First-principles data

compound & symmetry & system & functional & remark & result \\
\hline
RhSi & Pnma & Cr on Si's site, rich limits set by the pure elements or spontaneous vacancies, ignoring other compounds & optB86b-vdW on r2SCAN geometries & not checked against measurements & heat of solution of bulk chromium at the Rh-rich limit 1.42 eV; heat of solution of bulk chromium at the Si-rich limit 2.99 eV \\
CuAl$_{2}$ & I4/mcm, #140 & Os dopant on a Cu site & r2SCAN & not checked against measurements & solution energy of Os relative to bulk Os and bulk Cu -0.49 eV \\
IrSi & Pnma & Rh on Si's site & PBEsol on r2SCAN geometries & not checked against measurements & solution energy of Rh relative to bulk Rh and bulk Si 3.26 eV \\
GeO$_{2}$ with an amorphous structure & - & one He atom, site of lowest insertion energy in one supercell, nearest atom of the unperturbed glass 3.1 Å from its center, tightest contact He–O 3.09 Å & r2SCAN on r2SCAN+rVV10 geometries & not checked against measurements; a learned potential made the glass & solution energy E$_{sol}$ (gas-phase reference, negative = bound) 0.00 eV \\
excess Rh atom in non-crystalline SnO$_{2}$ & - & defect charge +3, E$_{F}$ at mid-gap, mean over cells (lowest-energy site in each) & DD-PBE0 on r2SCAN geometries & not checked against measurements; a learned potential made the glass; charge or spin leaves the guest in some cells; an electronic state is unsure; this method may prefer other sites & formation energy with μ_Rh set to the energy of an isolated Rh atom -7.27 eV \\
Ta$_{2}$N & P-31m, #162 & Cd dopant on a N site, most stable of the symmetry-inequivalent sites & r2SCAN & not checked against measurements & solution energy of Cd relative to bulk Cd and N$_{2}$ 10.39 eV \\
TiSi$_{2}$ & Cmcm, #63 & Cl interstitial, energetically preferred site, Cl surrounded by 4 Si and 3 Ti, off-site Si host atoms, with respect to the isolated Cl$_{2}$ molecule & r2SCAN & not checked against measurements & E$_{sol}$ (no ZPE) 5.99 eV; zero-point-corrected energy of solution ΔE$_{sol}$ 6.04 eV \\
Mo$_{3}$Si & Pm-3n, #223 & Ge dopant on a Si site, chemical potentials bounded by the elemental phases or spontaneous vacancy formation, competing compounds not considered & r2SCAN & not checked against measurements & heat of solution of bulk germanium at the Mo-rich limit -0.62 eV; heat of solution of bulk germanium at the Si-rich limit 0.70 eV \\